| compound | symmetry | case | method | remark | result |
|---|---|---|---|---|---|
| gaseous AlH3(py) | - | name: trihydrido(pyridine)aluminium | binary-encounter-Bethe (BEB) theory on G0W0 levels//ωB97X-D3(BJ) | not checked against measurements | electron energy at which the ionization cross section peaks 69 eV |
| hydroxylated bixbyite In$_2$O$_3$(111) (3.4 bridging OH nm⁻²) | - | reaction OH* + AcOH → OAc* + H2O (surface group's replacement), lateral cell area of 1.78 nm² | RPBE//r2SCAN+rVV10 | not checked against measurements | E$_{rxn}$ at the most stable site found (separated products vs. separated reactants) -0.43 eV |
| HZO | Pc | O vacancy complexed with a Sc-for-Hf substitution, ordered phase of the alloy, minimum-energy defect configuration at each q | HSE06 | not checked against measurements | lowest diagonal component of the elastic dipole tensor in its principal axes, for charge state -1 and a Fermi level at the valence band edge (positive if it swells the crystal) -4.1 eV; intermediate principal value of the elastic dipole tensor (positive = expansive) for charge state -1, Fermi level at the VBM -3.0 eV; maximum eigenvalue of the elastic dipole tensor P$_{ij}$ for q = -1 and E$_F$ = E$_{VBM}$ (positive = expansive) 2.0 eV |
| low-cristobalite SiO$_2$(101) (single-silanol coverage: 4.9 nm⁻²) | - | band of the O-H stretch of hydrogen-bonded OH bonded to Ge (mixed with the O-H stretch of hydrogen-bonded OH bonded to Si; the lower in wavenumber of 2 such; one mode per cell) at the reacting site before the step Ge-O-H* + Hf(NMe2)4 → Ge-O-Hf(NMe2)3* + HNMe2 (earlier: GeCl4 binds at O-H and loses Cl as HCl, then H2O replaces the grafted group's Cl with OH, releasing HCl (three times)), A$_{cell}$ = 1.6 nm² | PBEsol | not checked against measurements; rough, from few k-points | per-cell infrared absorption intensity summed over x and y in the surface plane 540 km/mol |